MgSn5Se6 [C2/m] | SOGGA | V/N 25.2 A^3/atom
Mn3Co2Ni7 [Pmmm], at 8 GPa | MACE-MPA-0 (machine-learned potential) | V/N 11.0 A^3/atom
Ga2Al6N6AsP [Cm, no. 8], +2% uniaxial strain along [100] | PBEsol | V/N 13.1 A^3/atom
Al5Ga2P6As [R3m, no. 160] | PBEsol | V/N 20.7 A^3/atom
ScTi2VO6 [R3], R3 order with 25% unlike pairs | r2SCAN | V/N 10.8 A^3/atom
CdTl4P4Se [R3m, no. 160], +3.6% uniaxial strain along [1-100] | PBEsol | V/N 27.8 A^3/atom
AgCdSeF [P4/nmm, no. 129] | PBEsol | V/N 17.2 A^3/atom
Pb3Bi4 [P-43m], at 2 GPa | SCAN | V/N 36.6 A^3/atom
Pb7SnSe8 [Fm-3m, no. 225] | r2SCAN | V/N 29.2 A^3/atom
K2Hf2O5 [C2/m, no. 12] | PBEsol | V/N 18.0 A^3/atom
PdAuSb2 [P-3m1, no. 164], at 2 GPa | PBEsol | V/N 21.3 A^3/atom
TiSnO4 [I-4m2] | MACE-MPA-0 (machine-learned potential) | V/N 13.0 A^3/atom
Mn2IrCo2PtAl2 [P-4m2, no. 115] | PBEsol | V/N 12.7 A^3/atom
MoCoNi2Si5 [Imm2, no. 44], -1% biaxial strain in the (100) plane | PET-OMat-S (machine-learned potential) | V/N 13.5 A^3/atom
oxygen [C2/m, no. 12], at 4.5 GPa | PBEsol+D3(BJ) | V/N 9.6 A^3/atom
Co2Pd3Ni2 [R3m, no. 160] | SevenNet-l3i5 (machine-learned potential) | V/N 13.1 A^3/atom
Mg3Cd3Se4Te2 [P3m1, no. 156] | PBEsol | V/N 29.3 A^3/atom
PbGeSeO6 [P312], +1.5% uniaxial strain along [0001] | r2SCAN | V/N 13.0 A^3/atom
γ-molybdenum monocarbide | mBEEF | V/N 10.2 A^3/atom
RuAg2O2F4 [C2/m] | r2SCAN | V/N 14.6 A^3/atom
Zr4RuRh [P4/mmm, no. 123] | MS-B86bl | V/N 19.1 A^3/atom
Hf3InO [Cmcm, no. 63], -1.5% biaxial strain in the (001) plane | MACE-MPA-0 (machine-learned potential) | V/N 17.3 A^3/atom
IrCo2Ni [I4/mmm, no. 139] | PBEsol | V/N 11.1 A^3/atom
ZnPbTi4N2 [P-6m2, no. 187], -0.8% biaxial strain in the (0001) plane | r2SCAN | V/N 13.9 A^3/atom